At the r²SCAN+U+rVV10 level, MoEuO4 in I4_1/a, no. 88 shows a net magnetization of 1.17 μB/atom. At the r²SCAN level, Li4MnFe3B4O12 in P1, no. 1 shows a net magnetization of 0.00 μB/atom. According to r²SCAN, Mn5C2 in C2/c, no. 15 has a net magnetization of 0.18 μB/atom. At the r²SCAN+U level, V3SrO9 in C222_1, no. 20 (remark: the magnetic order is undecided) shows a net magnetization of 0.08 μB/atom. At the r²SCAN level, ScCaSb in I4/mmm, no. 139 (remark: the magnetic order is undecided) shows a net magnetization of 0.25 μB/atom. At the r²SCAN level, Ir5Ru4 in R-3m, no. 166 shows a net magnetization of 0.00 μB/atom. According to r²SCAN+U, olivine-type MnCaGeO4 has a net magnetization of 0.00 μB/atom. At the r²SCAN level, Hf2Ta2C3 in C2/m shows a net magnetization of 0.00 μB/atom. At the r²SCAN level, Sn4Pd15Fe in P4/mmm, no. 123 (remark: the magnetic order is undecided) shows a net magnetization of 0.24 μB/atom. Experimentally, CoVSb (F-43m) has a saturation moment per atom of 0.06 μB (C1_b half-Heusler). At the r²SCAN level, CoVSb in F-43m, no. 216 shows a net magnetization of 0.33 μB/atom. At the r²SCAN level, β-CdP2 shows a net magnetization of 0.00 μB/atom. At the rev-vdW-DF2 level, HfSe3 in P21/m shows a net magnetization of 0.00 μB/atom. According to r²SCAN, MnCo3Si4 in R3 has a net magnetization of 0.25 μB/atom. According to r²SCAN, Al3AgAs2Se2 in P-4m2, no. 115 has a net magnetization of 0.00 μB/atom. According to r²SCAN+rVV10, AgVAs2S6 in P1 has a net magnetization of 0.20 μB/atom. According to r²SCAN+rVV10, GaAsSe in Pnma, no. 62 has a net magnetization of 0.00 μB/atom. At the r²SCAN level, InNaSe2 in R-3m, no. 166 shows a net magnetization of 0.00 μB/atom. According to r²SCAN, Au2GaBO4 in I-4 has a net magnetization of 0.00 μB/atom. According to r²SCAN, ZrHfSb in Pnma, no. 62 has a net magnetization of 0.00 μB/atom. According to r²SCAN+rVV10, CuNb2Si2 in Immm, no. 71 has a net magnetization of 0.00 μB/atom. According to r²SCAN, Zr2MgH6 in R-3m, no. 166 has a net magnetization of 0.00 μB/atom. According to r²SCAN, BaLi2SiS4 in I-42m, no. 121 has a net magnetization of 0.00 μB/atom. At the r²SCAN level, ZrAlN2 in P4/mmm, no. 123 shows a net magnetization of 0.00 μB/atom. At the r²SCAN level, MgSrP2O7 in P2_1/c, no. 14 shows a net magnetization of 0.00 μB/atom.